According to DFT (PBE), HfIrSi2 (space group Pmma) has a volume of 16.0 Å³ per atom.